compound & symmetry & case & functional & calculated E_gap [eV] & experiment \\
\hline
GaPO2Se2 & P1, No. 1 & - & r2SCAN+D3(BJ)-ATM & 2.7 & - \\
Ca2PtZn & Amm2, No. 38 & - & DFT (PBEsol) & 0.0 & - \\
Zr3CdC & Pm-3m, No. 221 & on the lattice of Zr3InC & HSE03 & 0.0 & - \\
B2NP & I-42d, No. 122 & at 1.5 GPa & LAK & 3.0 & - \\
K2ScH5 & P4/mmm, No. 123 & on the lattice of K2AlH5 & HSE06 hybrid DFT & 3.3 & - \\
Ti3S2Se2Te2 & P3m1, No. 156 & - & HSE06+D3(BJ) & 0.0 & - \\
TaZrVN3 & P3, No. 143 & - & vdW-DF-cx & 0.0 & - \\
SrSc2Se4 & Fd-3m, No. 227 & - & HSE06 hybrid DFT & 2.7 & - \\
YInSe2 & R-3m, No. 166 & - & DFT-LDA & 0.4 & - \\
RbKPdC2 & P3m1, No. 156 & - & TASK & 2.3 & - \\
L21 TiFe2Ge & - & - & DSH & 1.9 & - \\
Ta2Nb2C3 & R3m & - & DFT-LDA & 0.0 & - \\
SnSe2 & I4/mcm, No. 140 & - & DFT (PBEsol) & 0.0 & SnSe2 (P-3m1): band gap 1.03 eV (n-type) \\
Pt2Cu3 & C2/m, No. 12 & - & r2SCAN meta-GGA & 0.0 & - \\
Mg2Sc6CO & Fm-3m, No. 225 & - & HSE06 hybrid DFT & 0.0 & - \\
ordered Cd0.4Hg0.2Zn0.4Se & R3m, No. 160 & on the lattice of Cd2HgZn2S5 & DD-r2SCANH & 1.6 & - \\
ordered In0.25Ga0.75P0.75Sb0.25 & R3m, No. 160 & +1% biaxial strain in the (0001) plane, other dimensions held & HSE06 hybrid DFT & 0.3 & - \\
ordered AlAs0.25Sb0.75 & P-4m2, No. 115 & +2% uniaxial strain along [100] & HSE06 hybrid DFT & 1.5 & - \\
Na2ZrCl6 & R-3, No. 148 & - & r2SCAN+D3(BJ) & 4.0 & - \\
RhCuTe4 & P2/m & +1.6% uniaxial strain along [100] & r2SCAN meta-GGA & 0.0 & - \\
Rb3TeO3F3 & R3, No. 146 & on the lattice of Cs3TeO3F3 & HSE12s+SOC & 4.7 & - \\
Ag3O2 & R-3m, No. 166 & - & HSE06 hybrid DFT & 0.0 & - \\
wurtzite AlN & P63mc, No. 186 & - & PBE0 & 6.3 & band gap 6.2 eV (2H, direct) \\
Ta2CB & P-3m1 & - & HSEsol+SOC & 0.0 & - \\